Computed values

ordered In₀.₇₅Al₀.₂₅P [#215], bands: hse06, direction: fastest, kelvin: 600, field: 100, length: 50, alpha: 0.38; ensemble Monte Carlo (on r²SCAN's valleys corrected by HSE06, with an input set by hand) (remark: with an input chosen by hand); mean electron velocity over the first 50 nm of travel (E = 100 kV/cm, T = 600 K) 2.65 10⁷ cm/s; Monte Carlo electron mobility along the field at 600 K 910 cm2/V·s
HgLi₂O₄Si [#121]; ensemble Monte Carlo (on r²SCAN's valleys corrected by HSE06); mean electron velocity over the first 50 nm of travel (E = 100 kV/cm, T = 600 K) 0.31 10⁷ cm/s; electron drift velocity at 100 kV/cm and 600 K 0.31 10⁷ cm/s
GeLi₂O₄Rb₂ [#2]; ensemble Monte Carlo (on r²SCAN's valleys corrected by HSE06); mean electron velocity over the first 50 nm of travel (E = 100 kV/cm, T = 600 K) 0.17 10⁷ cm/s; electron drift velocity at 100 kV/cm and 600 K 0.17 10⁷ cm/s
MgGeAs₂ (magnesium germanium diarsenide) [#122], bands: hse06, direction: fastest, kelvin: 600, field: 100, length: 50, height: 0.574; ensemble Monte Carlo (on r²SCAN's valleys corrected by HSE06, with an input set by hand) (remark: with an input chosen by hand); mean electron velocity over the first 50 nm of travel (E = 100 kV/cm, T = 600 K) 2.44 10⁷ cm/s; Monte Carlo electron mobility along the field at 600 K 1300 cm2/V·s